Computed values

Nb4 Si5 V2 (Ibam, orthorhombic), crystal structure from r2SCAN, cell edges c, a, b in order of increasing length by r2SCAN + Boltzmann transport with a constant relaxation time (remark: this method missed its lab check on Hall coefficients for a constant mean free path; a component's sign depends on the scattering that is assumed) → ordinary weak-field Hall coefficient at 295 K (negative if electron-like) (field along a) -4.90 ×10⁻¹⁰ m³/C, ordinary weak-field Hall coefficient at 295 K (negative if electron-like) (field along b) -3.61 ×10⁻¹⁰ m³/C, ordinary weak-field Hall coefficient at 295 K (negative if electron-like) (field along c) -1.18 ×10⁻¹⁰ m³/C, ordinary weak-field Hall coefficient at 295 K (negative if electron-like) (averaged over directions) -3.23 ×10⁻¹⁰ m³/C
ZrCuGeAs (P4/nmm), r2SCAN structure by r2SCAN + Boltzmann transport with a constant relaxation time (remark: this method missed its lab check on Hall coefficients for a constant mean free path; a component's sign depends on the scattering that is assumed; so anisotropic that a polycrystal's value can lie far from the mean) → ordinary weak-field Hall coefficient at 295 K (negative if electron-like) (field along a) -10.6 ×10⁻¹⁰ m³/C, ordinary weak-field Hall coefficient at 295 K (negative if electron-like) (field along c) 3.46 ×10⁻¹⁰ m³/C, ordinary weak-field Hall coefficient at 295 K (negative if electron-like) (averaged over directions) -5.92 ×10⁻¹⁰ m³/C
Cu1 Ge6 La2 (Amm2, orthorhombic), at the r2SCAN equilibrium geometry, lattice constants ordered b < a < c by PBEsol + Boltzmann transport with a constant mean free path (remark: the same calculation in r2SCAN missed its lab check; so anisotropic that a polycrystal's value can lie far from the mean) → ordinary weak-field Hall coefficient at 295 K (negative if electron-like) (field along a) 7.99 ×10⁻¹⁰ m³/C, ordinary weak-field Hall coefficient at 295 K (negative if electron-like) (field along b) 13.4 ×10⁻¹⁰ m³/C, ordinary weak-field Hall coefficient at 295 K (negative if electron-like) (field along c) 6.79 ×10⁻¹⁰ m³/C, ordinary weak-field Hall coefficient at 295 K (negative if electron-like) (averaged over directions) 9.39 ×10⁻¹⁰ m³/C
As2 Cu2 Sr1 (I4/mmm, tetragonal), structure optimized with r2SCAN by r2SCAN with spin–orbit coupling + Boltzmann transport with a constant relaxation time (remark: the same calculation in r2SCAN missed its lab check on Hall coefficients for a constant mean free path) → ordinary weak-field Hall coefficient at 295 K (negative if electron-like) (field along a) 7.68 ×10⁻¹⁰ m³/C, ordinary weak-field Hall coefficient at 295 K (negative if electron-like) (field along c) 0.977 ×10⁻¹⁰ m³/C, ordinary weak-field Hall coefficient at 295 K (negative if electron-like) (averaged over directions) 5.45 ×10⁻¹⁰ m³/C
A15 Nb₃Bi, structure optimized with r2SCAN by r2SCAN with spin–orbit coupling + Boltzmann transport with a constant relaxation time (remark: the same calculation in r2SCAN missed its lab check on Hall coefficients for a constant mean free path; the mean Hall coefficient's sign depends on the scattering that is assumed) → ordinary weak-field Hall coefficient at 295 K (negative if electron-like) -0.049 ×10⁻¹⁰ m³/C
Na2Tl (C2221), r2SCAN structure, axes a < c < b by r2SCAN + Boltzmann transport with a constant mean free path (remark: this method missed its lab check; its Fermi surface is small, so slight doping could change this greatly) → ordinary weak-field Hall coefficient at 295 K (negative if electron-like) (field along a) -8.22 ×10⁻¹⁰ m³/C, ordinary weak-field Hall coefficient at 295 K (negative if electron-like) (field along b) -102 ×10⁻¹⁰ m³/C, ordinary weak-field Hall coefficient at 295 K (negative if electron-like) (field along c) -126 ×10⁻¹⁰ m³/C, ordinary weak-field Hall coefficient at 295 K (negative if electron-like) (averaged over directions) -78.9 ×10⁻¹⁰ m³/C
LaPtIn (P-62m), r2SCAN structure by LAK + Boltzmann transport with a constant relaxation time (remark: the same calculation in r2SCAN missed its lab check on Hall coefficients for a constant mean free path) → ordinary weak-field Hall coefficient at 295 K (negative if electron-like) (field along a) 2.29 ×10⁻¹⁰ m³/C, ordinary weak-field Hall coefficient at 295 K (negative if electron-like) (field along c) 12.0 ×10⁻¹⁰ m³/C, ordinary weak-field Hall coefficient at 295 K (negative if electron-like) (averaged over directions) 5.53 ×10⁻¹⁰ m³/C
Cu2Sb (P4/nmm), r2SCAN structure by LAK + Boltzmann transport with a constant relaxation time (remark: the same calculation in r2SCAN missed its lab check on Hall coefficients for a constant mean free path) → ordinary weak-field Hall coefficient at 295 K (negative if electron-like) (field along a) 1.03 ×10⁻¹⁰ m³/C, ordinary weak-field Hall coefficient at 295 K (negative if electron-like) (field along c) 1.39 ×10⁻¹⁰ m³/C, ordinary weak-field Hall coefficient at 295 K (negative if electron-like) (averaged over directions) 1.15 ×10⁻¹⁰ m³/C
LuCuSb2 (P4/nmm), r2SCAN structure by r2SCAN with spin–orbit coupling + Boltzmann transport with a constant mean free path (remark: the same calculation in r2SCAN missed its lab check; the mean Hall coefficient's sign depends on the scattering that is assumed; so anisotropic that a polycrystal's value can lie far from the mean) → ordinary weak-field Hall coefficient at 295 K (negative if electron-like) (field along a) -4.37 ×10⁻¹⁰ m³/C, ordinary weak-field Hall coefficient at 295 K (negative if electron-like) (field along c) 2.32 ×10⁻¹⁰ m³/C, ordinary weak-field Hall coefficient at 295 K (negative if electron-like) (averaged over directions) -2.14 ×10⁻¹⁰ m³/C
ZrAl3-type Pd₃Tl, structure optimized with r2SCAN by r2SCAN + Boltzmann transport with a constant relaxation time (remark: this method missed its lab check on Hall coefficients for a constant mean free path) → ordinary weak-field Hall coefficient at 295 K (negative if electron-like) (field along a) 15.0 ×10⁻¹⁰ m³/C, ordinary weak-field Hall coefficient at 295 K (negative if electron-like) (field along c) -3.07 ×10⁻¹⁰ m³/C, ordinary weak-field Hall coefficient at 295 K (negative if electron-like) (averaged over directions) 8.97 ×10⁻¹⁰ m³/C
Ge1 Lu1 Ni1 (Pnma, orthorhombic), at the r2SCAN equilibrium geometry, lattice constants ordered b < a < c by r2SCAN + Boltzmann transport with a constant relaxation time (remark: this method missed its lab check on Hall coefficients for a constant mean free path; so anisotropic that a polycrystal's value can lie far from the mean) → ordinary weak-field Hall coefficient at 295 K (negative if electron-like) (field along a) 5.98 ×10⁻¹⁰ m³/C, ordinary weak-field Hall coefficient at 295 K (negative if electron-like) (field along b) 0.604 ×10⁻¹⁰ m³/C, ordinary weak-field Hall coefficient at 295 K (negative if electron-like) (field along c) 2.83 ×10⁻¹⁰ m³/C, ordinary weak-field Hall coefficient at 295 K (negative if electron-like) (averaged over directions) 3.14 ×10⁻¹⁰ m³/C
ε-AuSn₂, r2SCAN-relaxed structure, a < b < c by r2SCAN + Boltzmann transport with a constant mean free path (remark: this method missed its lab check; the mean Hall coefficient's sign depends on the scattering that is assumed; the bands' parts of the mean Hall coefficient nearly cancel, so unequal scattering could change even its sign) → ordinary weak-field Hall coefficient at 295 K (negative if electron-like) (field along a) 8.86 ×10⁻¹⁰ m³/C, ordinary weak-field Hall coefficient at 295 K (negative if electron-like) (field along b) 4.20 ×10⁻¹⁰ m³/C, ordinary weak-field Hall coefficient at 295 K (negative if electron-like) (field along c) -7.04 ×10⁻¹⁰ m³/C, ordinary weak-field Hall coefficient at 295 K (negative if electron-like) (averaged over directions) 2.01 ×10⁻¹⁰ m³/C